β-Si3N4(0001) with 6.0 NH2 and 6.0 NH per nm², etch step (*N)2(*NH)SiF + HF(g) + H2O(g) → (*N)2SiF2···*NH2 + H2O(g) (HF adding across the Si-N back bond (to *NH), with H2O as the proton's relay), 1.50 nm² cell | transition-state theory on ωB97M-V//r2SCAN+rVV10 (remark: r2SCAN+rVV10 missed its lab check on barriers; a lower path may exist) | log10 of the rate constant of crossing the barrier in s⁻¹ (from the adsorbed state, 25 °C): -13.2 | log10 of the rate constant of crossing the barrier in s⁻¹ (from the adsorbed state, 250 °C): -2.2 | log10 of the rate constant of crossing the barrier in s⁻¹ (from the adsorbed state, 600 °C): 3.6
amorphous In-Ga-Zn-O (In:Ga:Zn = 5:1:3), O atom (bonded to 3 In and 1 Zn; 2.44 Å from the defect) at an O vacancy (charge +2; the missing O was bonded to 2 In and 2 Zn; nearest metals In at 2.1 Å, Zn at 2.2 Å, In at 2.6 Å, Zn at 2.8 Å and In at 3.4 Å) | r2SCAN meta-GGA (remark: such values missed their lab check; a learned potential made the glass) | quadrupole coupling C_Q of ¹⁷O: 4.40 MHz | field-gradient asymmetry η: 0.51
wurtzite GaN co-doped with Ca (12.5% of cation sites) and Ge (12.5% of cation sites), zero external stress, random alloy modelled by one Ga36Ca6Ge6N48 SQS | r2SCAN+rVV10 (remark: this method missed its lab check) | optical permittivity perpendicular to c: 5.59 | optical permittivity along c: 5.69
SiH2Cl2 on Si-terminated TaSi2(10-12) with a preadsorbed CH3 density of 7.9 × 10¹⁴ cm⁻², slab area 1.53 × 10⁻¹⁴ cm² per cell | optB88-vdW//rev-vdW-DF2 (remark: the same calculation in rev-vdW-DF2 missed its lab check on clean surfaces; the surface itself rearranges; an adsorbed state may be short-lived; it may split as it lands; the layer has a lower arrangement that the search missed) | adsorption energy (negative if bound): -0.48 eV
SiH4 adsorbed on Si-terminated tetragonal WSi2(112) precovered with 9.6 CO per nm², 1.24 nm² cell | rev-vdW-DF2 (remark: this method missed its lab check on clean surfaces; the surface itself rearranges; the layer rearranges into a lower form than its reference; the layer has a lower arrangement that the search missed; the search may have missed a lower arrangement of the layer; may include a further rebuilding of the surface; the layer is metastable) | adsorption energy (negative if bound): -0.21 eV | change in adsorption energy from the clean surface (positive if weaker): 0.03 eV
cubic molybdenum in Im-3m, no. 229, Ta_Mo-C_i pair, supercell size: 108 sites | RPBE on rescaled r2SCAN geometries (remark: not checked against measurements) | binding energy (of the most stable configuration found, positive if they attract): 0.145 eV
amorphous SiO2 bearing 2.1 trimethylsiloxy (OSiMe3) groups and 2.1 OH per nm², O atom (in O3; bonded to 2 O) of reacted O3 (turned into CH3O3 (with CH3 from the slab, on Si)), adsorbed at a surface density of 0.69 × 10¹⁴ per cm² | r2SCAN on r2SCAN+rVV10 geometries (remark: one small patch, and a learned potential made the glass; the surface is metastable, as it has a lower form; other products may be lower; less sure, as electrons probably drifted into a level that the hole pulls down) | Bader charge of O (with the core hole, counting its charge): 0.03 e | adsorbate's gain of Bader electrons with the core hole (which overstates the charge transfer): 0.40
amorphous GeSe2, reaction Ge-Se + H2S → Ge-SH + H-Se of one molecule with one Ge-Se bond, at the bond with the lowest transition state found | r2SCAN+rVV10 (remark: barely checked against measurements; a learned potential made the glass; probably about 0.2 eV too low, to judge by coupled cluster on molecules; the attacked bond doesn't fully break) | activation barrier (from the molecule's lowest state beside the bond): 0.52 eV
tetragonal iridium oxide in P42/mnm, no. 136, vanadium atom occupying an Ir lattice site | r2SCAN meta-GGA | Bader charge of V: 2.14 e | magnetic moment of V: 1.16 μB | relaxation volume: -2.3 Å³ | shortest V-O distance: 1.93 Å
the aqueous cleavage of the Mo-O bond of MoO2(OH)-OMoO2OH (a cluster model of MoO3) by HF with H3O⁺, 3 further explicit waters, etchant at 1 mol/L, its parts already together, an alternative to the lowest path found, a path on which the metal first binds the new group | ωB97M-V/SMD//B3LYP-D4 (remark: this method missed its lab check; the metal has fewer neighbors than in many solids, so may react far more easily than its film; the metal may hold too few waters; ωB97M-V's barriers on metals are below measured ones; forms with a further bridge, which can be much lower, were left out) | Gibbs energy barrier at 25 °C (largest rise from the reactants or any minimum reached first): 35.9 kJ/mol
bixbyite indium(III) oxide in Ia-3, no. 206, Te atom occupying an O lattice site, charge +1, spin 1/2, about C1 symmetry, nucleus: In with 6 O at 2.13 to 2.22 Å, 5.51 Å from the atom with the most spin | PBEsol on HSE06 geometries (remark: this charge is never the stable one) | quadrupole coupling eQVzz/h of ¹¹⁵In: -105 MHz | net spin on the atom (in its Voronoi cell): 0.005 electrons
zinc oxide, N-vacancy pair (N_O–V_Zn), spin-polarized, total moment 1 μB at charge state 0 and 2 μB at charge state -1, not the lowest-energy structure but a metastable one at charge state 0 | r2SCAN meta-GGA (remark: one charge is never the lowest (negative U); may be a broken-symmetry spin state; this method missed its lab check) | transition level above valence band (0/-1): 0.19 eV | transition level below conduction band (0/-1): 1.07 eV
Nb_6 cluster on monolayer MoSe2, prior to any reaction with the substrate | HSE06+D3(BJ)//r2SCAN+rVV10 (remark: the same calculation in r2SCAN+rVV10 missed its lab check) | energy of the heaped or upright form less the flat-lying form: -2.41 eV
amorphous In-Ga-Zn oxide (In:Ga:Zn = 2:3:1), O atom (bonded to 3 Ga; 2.90 Å from the defect) at an O vacancy (charge 0; the missing O was bonded to 2 In and 2 Ga; nearest metals Ga at 1.6 Å, In at 1.8 Å, In at 2.5 Å, Ga at 2.8 Å and Zn at 2.9 Å) | r2SCAN meta-GGA (remark: such values missed their lab check; a learned potential made the glass) | quadrupole coupling C_Q of ¹⁷O: 5.40 MHz | field-gradient asymmetry η: 0.65
bare amorphous HfO2, O atom (bonded to H and C, and to Hf of the surface; donating an H bond to O) of intact adsorbed EtOH, coverage 0.84 per nm² | PBEsol ΔSCF on r2SCAN+rVV10 geometries (remark: not checked against measurements; one small patch, and a learned potential made the glass; at best metastable, as a reacted form is lower) | core-level O 1s binding-energy shift (relative to O bonded to H and C in gaseous EtOH): -0.91 eV
amorphous In-Zn oxide (In:Zn = 2:1), O atom (bonded to 4 In; 2.83 Å from the defect) at interstitial H (charge +1; as a hydroxyl; nearest metals Zn at 2.4 Å, In at 2.6 Å, In at 2.8 Å, In at 2.8 Å and In at 3.4 Å) | r2SCAN meta-GGA (remark: not checked against measurements; a learned potential made the glass; includes a lasting rearrangement of the glass; without the cell's charged background, about 0.2 eV higher per unit of positive charge; with the core hole its sign may differ) | initial-state O 1s binding-energy shift (relative to its element's mean in the defect-free film): 0.56 eV | initial-state O 1s binding-energy shift (relative to the same atom without the defect): -0.12 eV